## amorphous In-Ga-Zn-O (In:Ga:Zn = 2:2:1), Zn atom (with a share of the trapped electrons; neighbours O at 1.95, 2.05 and 2.42 Å; nearest metal In at 2.73 Å; 3.73 Å from the defect) at interstitial H (charge -1; as a hydroxyl; nearest metals Ga at 2.3 Å, Ga at 2.8 Å, In at 2.9 Å, Zn at 2.9 Å and In at 3.3 Å)
r2SCAN ΔSCF results
remark: not checked against measurements; a learned potential made the glass; metals trap two of the electrons, and in HSE06 such forms are almost never as stable as charge +1; includes a lasting rearrangement of the glass; without the cell's charged background, about 0.2 eV higher per unit of positive charge
core-level Zn 2p binding-energy shift (relative to its element's mean in the defect-free film): -0.26 eV

## elementary step cyclo[CH(SiI)CHCHCHCH]* → C5H5* + SiI* on hexagonal MoSi2(10-11) (Si termination)
harmonic transition-state theory on optB88-vdW//rev-vdW-DF2 results
remark: the same calculation in rev-vdW-DF2 missed its lab check on barriers; the surface itself rearranges
log10 of the forward rate constant in s⁻¹ (200 °C): 4.2
log10 of the forward rate constant in s⁻¹ (300 °C): 5.9
log10 of the forward rate constant in s⁻¹ (400 °C): 7.0
log10 of the backward rate constant in s⁻¹ (300 °C, per site at unit coverages): 8.5

## an interstitial N2 molecule in amorphous InGaZnO4 of low density (5.24 g/cm³), at a site beside a void where it rests at charge 0 as an N2 molecule, with N bonded to no metal, and N bonded to no metal, Fermi level at the conduction band minimum, against N2 gas
r2SCAN results
remark: a learned potential made the glass; not checked against measurements; without dispersion; one site in one model
formation energy (charge 0): -0.14 eV

## MeSO3H adsorbed on bare W(110), 0.88 intact molecules per nm²
vdW-DF2 results
remark: at best metastable, as a reacted form is lower in r2SCAN+rVV10
shortest bond from adsorbate O to surface W: 2.31 Å

## clean m-ZrO2(-111), N atom (in C9H24HfN3; bonded to 2 C and Hf, and to Zr of the surface; one of 2 alike) of the adsorbed product of the step Hf(NEtMe)4 → Hf(NEtMe)3* + NEtMe*, areal coverage of 0.75 per square nanometer
r2SCAN+rVV10 results
remark: the product may have lower forms
bond length N-C: 1.47 Å
bond length N-Hf: 2.21 Å
bond length N-Zr (to the surface): 2.38 Å
height above the adsorbate-free surface's top heavy atom: 1.3 Å

## non-crystalline Ta3N5, reaction Ta-N + HF → Ta-F + H-N of one molecule with one Ta-N bond, one bond chosen for a low-lying TS, d(Ta–N) = 1.96 Å, ∠Ta–N–Ta = 98° and 151° from this bond, 5 N on the attacked Ta, 3 Ta on the leaving N
PBE0-D3(BJ) on r2SCAN+rVV10 geometries results
remark: a learned potential made the glass
theoretical gap of the cell at Γ (before the molecule comes): 3.05 eV

## amorphous In-Ga-Zn-O (In:Ga:Zn = 4:2:3), O atom (bonded to 1 In and 2 Ga; 3.49 Å from the defect) at an O vacancy holding two H (charge +2; as one H on metal and a hydroxyl; the missing O was bonded to 2 In and 2 Ga; nearest metals Ga at 1.8 Å, Ga at 2.2 Å, In at 2.4 Å, In at 2.5 Å and Zn at 3.5 Å)
HSE06 on r2SCAN geometries results
remark: such values missed their lab check; a learned potential made the glass
quadrupole coupling C_Q of ¹⁷O: 5.90 MHz

## (2×2)-O_hcp/Ru(0001) at θ_O = 0.25, Hf atom (bonded to 3 N and 5 C, and to O of the surface) of intact adsorbed HfCp(NMe2)3, areal coverage of 0.99 per square nanometer
r2SCAN ΔSCF on r2SCAN+rVV10 geometries results
remark: not checked against measurements; less sure for a transition metal in a compound
core-level Hf 4f7/2 binding-energy shift (relative to Hf bonded to 3 N and 5 C in gaseous HfCp(NMe2)3, after adding the adsorbate-free surface's work function): 0.50 eV
initial-state part of the Hf 4f7/2 shift (relative to Hf bonded to 3 N and 5 C in gaseous HfCp(NMe2)3, after adding the adsorbate-free surface's work function): 2.28 eV
final-state (screening) part of the Hf 4f7/2 shift (relative to Hf bonded to 3 N and 5 C in gaseous HfCp(NMe2)3, after adding the adsorbate-free surface's work function): -1.78 eV

## TiAl (titanium aluminide) (P4/mmm), one N atom captured by the Al monovacancy, N adjacent to 1 Al and 4 Ti
r2SCAN results
remark: run without spin, though r2SCAN would give the crystal moments; rough, from a coarse k-mesh
relaxation volume: 0.2 Å³

## formation of CH3N* and CH* from CH3NCH* on the Si-terminated (111) face of CoSi2 precoated with silicon at 13.5 at./nm², surface cell area 1.12 nm²
optB88-vdW//rev-vdW-DF2 results
remark: not checked against measurements; the surface itself rearranges
reaction energy (each species adsorbed separately): -0.82 eV

## monoclinic gallium oxide, Mn_Ga defect, gallium site having 6 oxygen neighbours, mean distance 2.00 Å, excess of spin-up over spin-down worth 3 μB at charge +1 and 4 μB at charge 0
HISS results
remark: such values missed their lab check
emission width at 0 K (electron capture at charge +1): 0.65 eV

## β-Si3N4(0001) with a mixed termination of 6.0 NH2 nm⁻² and 6.0 NH nm⁻², etch step (*N)2SiF2 + MeOH(g) → (*N)SiF2(OCH3) + *NH (MeOH breaking the Si-N back bond; once the site has reacted with 1 HF; the site also has a dative bond to *NH2), 1.50 nm² surface cell
r2SCAN+rVV10 results
remark: this method missed its lab check on barriers
activation barrier (from the adsorbed state): 1.87 eV
transition-state energy (relative to the separated reactants): 1.26 eV

## gaseous Ta(NEtMe)3, name: tris(ethylmethylamido)tantalum
PBE0-D3(BJ)//ωB97X-D3(BJ) results
electronic energy of the triplet relative to the singlet: 0.06 eV

## amorphous In2O3 (a-In2O3), O atom (bonded to 3 In; 2.57 Å from the defect) at an O vacancy holding two H (charge 0; as two H on metals; the missing O was bonded to 4 In; nearest metals In at 2.0 Å, In at 2.2 Å, In at 2.3 Å, In at 2.6 Å and In at 3.7 Å)
LAK on r2SCAN geometries results
remark: such values missed their lab check; a learned potential made the glass
quadrupole coupling C_Q of ¹⁷O: 4.04 MHz

## Ir(111) surface with a 1/4 ML (2×2) oxygen overlayer in fcc hollow sites, C atom (bonded to O and Co; one of 6 alike) of intact adsorbed dicobalt hexacarbonyl tert-butylacetylene, areal coverage of 0.98 per square nanometer
r2SCAN+rVV10 results
remark: at best metastable, as a reacted form is lower
bond length C-O: 1.14 Å
bond length C-Co: 1.77 Å
height above the adsorbate-free surface's top heavy atom: 2.1 Å

## Sb replacing Si at the commensurate interface of B20 CoSi(001) with O-terminated α-quartz SiO2(0001), area per solute 1.54 nm², supercell with 8:7 surface cells, rotation angle 0°, in-plane strains in SiO2 of 2.9% and 1.8%
r2SCAN results
remark: not checked against measurements; an idealized interface, with no sites tried inside the SiO2; the partner has distorted; the host has moments that may be an artifact; the interface was relaxed in a higher electronic state; the conductor would break within itself first; the fracture surfaces are metastable; the bare oxygen-rich face may have a lower form
free-surface segregation energy from a substitutional site in bulk CoSi (negative if bound) (solute on the CoSi fracture surface): -3.90 eV

## CHCHCC adsorbed on Al/Co-terminated CoAl(110)
r2SCAN+rVV10//rev-vdW-DF2 results
remark: the same calculation in rev-vdW-DF2 missed its lab check; the slab's lower magnetic state isn't used
formation energy (against CH4(g) and H2(g)): 5.28 eV

## CF2 adsorbed on Si(111) with monolayer CH3 termination of the top Si atoms, 0.87 intact molecules per nm²
r2SCAN+rVV10 results
remark: at best metastable, as a reacted form is lower in r2SCAN+rVV10
net Bader charge on the adsorbate: -0.02 e
vacuum level shift on adsorption: -0.02 eV

## the reaction AlCl4* → AlCl3* + Cl* on Al/Ir-terminated IrAl(110)
harmonic transition-state theory on RPBE//rev-vdW-DF2 results
remark: an earlier saddle may be higher
log10 of the forward rate constant in s⁻¹ (200 °C): 7.6
log10 of the forward rate constant in s⁻¹ (300 °C): 8.4
log10 of the forward rate constant in s⁻¹ (400 °C): 9.1
log10 of the backward rate constant in s⁻¹ (300 °C, per site at unit coverages): 4.0

## LaF3(0001), reaction La* + DME(g) → La(DME)* (DME = 1,2-dimethoxyethane) at a top La atom (originally bonded to 9 F), 1.33 nm² cell
rev-vdW-DF2//r2SCAN+rVV10 results
remark: not checked against measurements
reaction energy of the ligand's uptake: -1.02 eV

## one Y atom on free-standing monolayer 1H-MoS2 with two neighbouring empty S columns
rev-vdW-DF2 on r2SCAN+rVV10 geometries results
remark: the same calculation in r2SCAN+rVV10 missed its lab check; a lower state that displaces an atom of the sheet isn't counted
binding energy (at its deepest site, against the free atom, positive if bound): 5.86 eV
energy relative to an adatom on the pristine sheet (at its deepest site): -3.32 eV

## Ru(CH3NC(CH3)NCH2)(Me-amd)(CO)2 adsorbed on Al-terminated RuAl(100), Me-amd: N,N'-dimethylacetamidinate
r2SCAN+rVV10//rev-vdW-DF2 results
remark: the same calculation in rev-vdW-DF2 missed its lab check; some starts fell apart, so it may be short-lived
formation energy (against Ru(s), CH4(g), NH3(g), H2O(g) and H2(g)): 11.05 eV

## alpha-quartz SiO2 (P3221), N on O's site next to P on Si's site, charge +1, spin 1/2, about C1 symmetry, nucleus: O with 1 P at 1.53 Å and 1 Si at 1.68 Å, 2.53 Å from the atom with the most spin
HSE06 results
net p spin on the atom (in its PAW sphere): 0.031 electrons

## amorphous HfO2 with 6.7 OH per nm², then modified (OH replaced by Cl: 0.8 per nm²), recoil ejection of Cl from the surface, Cl recoil perpendicular to and away from the surface, outermost site, 1 Cl–Hf surface bond, cell area 1.19 nm², 0 K
r2SCAN results
remark: not checked against measurements; a learned potential made the glass
frozen-atom removal energy (to take neutral Cl far away with every atom frozen): 5.75 eV